First-principles data

| crystal | space group | theory | density [g/cm³] | energy above competing phases [meV/atom] | cohesive energy [eV/atom] | expt. |
|---|---|---|---|---|---|---|
| K4CdO3 | Imm2, No. 44 | r2SCAN+rVV10 | 3.25 | 80 | 2.93 | - |
| BaFe2O4 | Cmc2_1, No. 36 | r²SCAN | 4.83 | -45 | 5.43 | density 4.806 g/cm³ (orthorhombic, X-ray density, XRD Rietveld refinement) |